Calculated properties

Task: estimate the ωB97M-V//ωB97X-D3(BJ) result for gaseous ZrCl2Br (name: bromodichlorozirconium).
Answer: vertical ionization energy 8.03 eV

Q: What does DFT (PBEsol) give for monoclinic (P21/c) ZrO2 with Sr on 6.25% of the cation sites and compensating vacancies on 3.12% of the O sites (clamped to the polar phase's (111) plane at +2% biaxial strain, in its own lowest orientation, one quasi-random Zr30Sr2O62 cell) (remark: not checked against measurements)?
A: The shortest edge of the pseudocubic cell is 5.012 Å, the middle edge of the pseudocubic cell is 5.163 Å and the longest edge of the pseudocubic cell is 5.331 Å.

Task: estimate the r2SCAN+rVV10 result for an adsorbed zinc cluster of 5 atoms on clean monoclinic HfO₂(1̄11) (most stable of the structures adsorbed flat) (remark: the flat form isn't level).
Answer: shortest Zn-Zn distance within the cluster 2.40 Å, shortest distance to a surface O atom 1.99 Å, net Bader charge on the cluster 0.53 e, net Hirshfeld spin moment on the cluster 0.0 μB and adhesion energy against the free cluster frozen in this shape (positive if bound) 3.56 eV

Q: What does harmonic transition-state theory on rev-vdW-DF2 give for the dissociation of SiIOC(CH₃)(CHC(CH₃)(O))* into acac* and SiI* on Si-terminated NiSi₂(111) (acac: acetylacetonate) (remark: this method missed its lab check on barriers)?
A: The log10 of the forward rate constant in s⁻¹ (200 °C) is 1.2, the log10 of the forward rate constant in s⁻¹ (300 °C) is 3.5, the log10 of the forward rate constant in s⁻¹ (400 °C) is 5.1 and the log10 of the backward rate constant in s⁻¹ (300 °C, per site at unit coverages) is 6.6.

Task: estimate the HISS + transition-state theory with r2SCAN prefactors result for an O vacancy in amorphous Ga-Zn oxide (Ga:Zn = 5:1) (174-atom sample no. 7) (remark: a learned potential made the glass; not checked against measurements; the highest saddle's energy is only estimated).
Answer: log10 of the defect's diffusivity in cm²/s (at 100 °C, Fermi level at the conduction band minimum, with trapping at charge 0) -38.7, log10 of the defect's diffusivity in cm²/s (at 200 °C, Fermi level at the conduction band minimum, with trapping at charge 0) -31.0, log10 of the defect's diffusivity in cm²/s (at 300 °C, Fermi level at the conduction band minimum, with trapping at charge 0) -25.9 and log10 of the defect's diffusivity in cm²/s (at 400 °C, Fermi level at the conduction band minimum, with trapping at charge 0) -22.4

Task: estimate the ωB97M-V//ωB97X-D3(BJ) result for the gas-phase dissociation CF3OCF=CF2⁺ → CF2OCFCF2⁺ + F (parent molecule: perfluoro(methyl vinyl ether)) (remark: not checked against measurements).
Answer: dissociation energy at 0 K 4.00 eV

Task: estimate the binary-encounter-Bethe (BEB) theory on Hartree-Fock orbitals with an ωB97M-V threshold result for gaseous CrMe2 (name: dimethylchromium) (remark: not checked against measurements; its ionization threshold is unsure; Hartree-Fock's electronic state may differ from DFT's).
Answer: electron-impact ionization rate coefficient (Maxwellian electrons, kT = 2 eV) 4.5e-16 m³/s, electron-impact ionization rate coefficient (Maxwellian electrons, kT = 3 eV) 3e-15 m³/s, electron-impact ionization rate coefficient (Maxwellian electrons, kT = 5 eV) 1.7e-14 m³/s and electron-impact ionization rate coefficient (Maxwellian electrons, kT = 10 eV) 7.8e-14 m³/s

Q: What does PW6B95-D3(BJ)//ωB97X-D3(BJ) give for the homogeneous gas-phase silylation step TiCl₄ + SiH₂Cl₂ → Ti(SiHCl₂)Cl₃ + HCl (remark: not checked against measurements)?
A: The reaction enthalpy at 298 K is 152.8 kJ/mol.

Q: What does rev-vdW-DF2//r2SCAN+rVV10 give for the reaction O-HfCl3* + HCOOH → O-HfCl2(O2CH)* + HCl (co-reactant's ligand exchange; following O-H* + HfCl4 → O-HfCl3* + HCl; the grafted Hf is bonded to one O and one OH of the surface) on α-cristobalite SiO2(101) with 4.9 single silanols per nm² (1.63 nm² cell) (remark: not checked against measurements)?
A: The adsorption energy before reaction (negative if bound) is -0.95 eV, the reaction energy (from the separated reactants to the separated products) is 0.05 eV, the reaction energy (from the separated reactants to the separated products, at the best site found) is -0.11 eV, the reaction energy (from the separated reactants to the adsorbed products, before desorption) is -0.15 eV and the desorption energy of the gaseous product is 0.20 eV.

Q: What does transition-state theory on r2SCAN+rVV10 give for MoCl5 adsorbed on a full inhibitor layer of pivalic acid (bound by tBuCOOH + NH2* → C5H9O2* + NH3; 3.4 per nm²), less one molecule per cell, on a-Si₃N₄ surface bearing 4.3 NH₂ groups and 4.3 NH groups per nm² (1.16 nm² supercell) (remark: not checked against measurements; one patch of a glass that a learned potential made; the slab has a lower form; with estimated vibrations)?
A: The Arrhenius activation energy of molecular desorption (400 °C) is 1.09 eV, the log10 of the prefactor of molecular desorption in s⁻¹ (400 °C) is 19.1, the log10 of the rate constant of molecular desorption in s⁻¹ (250 °C) is 8.5, the log10 of the rate constant of molecular desorption in s⁻¹ (400 °C) is 10.9 and the log10 of the rate constant of molecular desorption in s⁻¹ (550 °C) is 12.4.

Q: What does r2SCAN + Boltzmann transport with a constant mean free path give for Zn₃Ni₂Si [Fd3̄m] (r2SCAN-relaxed structure) (remark: not checked against measurements)?
A: The transverse orbital magnetoresistance Δρ/ρ (averaged over three axes, with field times mean free path at 100 T nm) is 3.6 %, the transverse orbital magnetoresistance Δρ/ρ (averaged over three axes, with field times mean free path at 1000 T nm) is 50 %, the longitudinal orbital magnetoresistance Δρ/ρ (averaged over three axes, with field times mean free path at 100 T nm) is 2.2 % and the longitudinal orbital magnetoresistance Δρ/ρ (averaged over three axes, with field times mean free path at 1000 T nm) is 35 %.

Q: What does ωB97M(2)//PBE0-D3(BJ) give for the gas-phase reaction TiCl3(acac) → TiCl2(acac) + Cl (acac: acetylacetonato)?
A: The bond dissociation enthalpy at 298 K is 304.0 kJ/mol.